Calculated properties

HISS gives W incorporated on the Al sublattice (W_{Al}) in α-Al₂O₃ (spin state with total moment 3 μB for defect charge 0 and 2 μB for defect charge -1) (remark: a lower electronic state was found; a lower state was found; such values missed their lab check) a vertical emission energy for radiative capture of an electron by the defect in charge state 0 of 0.31 eV, a Franck-Condon photoionization energy for electron release from charge -1 of 2.95 eV, a vertical optical emission energy, defect to valence band, charge -1 before capture of 6.49 eV and a vertical valence-band-to-defect transition energy, initial charge 0 of 9.14 eV. DD-r2SCAN gives Ga on Si's site next to a vacancy of Ge in zinc-blende SiGe (F-43m) (an ordered alloy, net spin 1 μB at charge 0 and 2 μB at charge -1) (remark: the same atoms are lower as another defect; the spin is unsure; such values missed their lab check) a vertical emission energy for radiative capture of an electron by the defect in charge state 0 of 0.54 eV, a Franck-Condon photoionization energy for electron release from charge -1 of 0.81 eV, a vertical optical emission energy, defect to valence band, charge -1 before capture of 0.29 eV and a vertical valence-band-to-defect transition energy, initial charge 0 of 0.56 eV. DD-r2SCAN predicts that S on O's site next to a vacancy of O in β-Ga2O3 (C2/m) (on the O site with 3 Ga neighbours at a mean 1.91 Å and the O site with 3 Ga neighbours at a mean 1.91 Å, net spin 1 μB at charge +1 and 0 μB at charge 0, in a metastable form at charge 0) (remark: one charge is never the lowest (negative U); such values missed their lab check) has a vertical emission energy for radiative capture of an electron by the defect in charge state +1 of 0.41 eV and a Franck-Condon photoionization energy for electron release from charge 0 of 3.61 eV. DD-r2SCAN gives Re replacing Sn in tetragonal rutile SnO₂ (M_tot = 1 μ_B at q = +2, M_tot = 2 μ_B at q = +1) (remark: such values missed their lab check) a vertical emission energy for radiative capture of an electron by the defect in charge state +2 of 0.99 eV, a Franck-Condon photoionization energy for electron release from charge +1 of 2.79 eV, a vertical optical emission energy, defect to valence band, charge +1 before capture of 1.20 eV and a vertical valence-band-to-defect transition energy, initial charge +2 of 3.00 eV. HSE06 predicts that Bi incorporated on the Hf sublattice (Bi_{Hf}) in hafnon (HfSiO₄) (spin state with total moment 0 μB for defect charge +1 and 1 μB for defect charge 0) (remark: such energies were too low in their lab check) has a vertical emission energy for radiative capture of an electron by the defect in charge state +1 of 4.26 eV, a Franck-Condon photoionization energy for electron release from charge 0 of 6.37 eV, a vertical optical emission energy, defect to valence band, charge 0 before capture of 0.88 eV and a vertical valence-band-to-defect transition energy, initial charge +1 of 2.98 eV. HISS predicts that N incorporated on the O sublattice (N_{O}) in HfZrO₄ (Pc) (at an O site coordinated by 2 Hf and 2 Zr (mean distance 2.19 Å), magnetic moment 0 μB in charge state +5 and 1 μB in charge state +4, metastable configuration in charge state +5) (remark: it has rearranged away from the named sites; one charge is never the lowest (negative U); an unsure charge correction; a lower structure may be missing; such values missed their lab check) has a vertical emission energy for radiative capture of an electron by the defect in charge state +5 of 4.25 eV. DD-r2SCAN predicts that the O–F complex (Oᵢ–Fᵢ) in Si-I (μ_tot(q = 0) = 1 μB, μ_tot(q = -1) = 0 μB, q = 0 in a metastable atomic configuration) (remark: one charge is never the lowest (negative U); such values missed their lab check) has a vertical emission energy for radiative capture of an electron by the defect in charge state 0 of 0.41 eV and a vertical valence-band-to-defect transition energy, initial charge 0 of 0.74 eV. r²SCAN gives C incorporated on the O sublattice (C_{O}) in periclase (MgO) (spin state with total moment 0 μB for defect charge +6 and 1 μB for defect charge +5) (remark: it has rearranged away from the named sites; one charge is never the lowest (negative U); an unsure charge correction; one charge would lose its carrier to a band; such energies were too low in their lab check) a vertical emission energy for radiative capture of an electron by the defect in charge state +6 of 4.47 eV and a vertical valence-band-to-defect transition energy, initial charge +6 of 1.22 eV.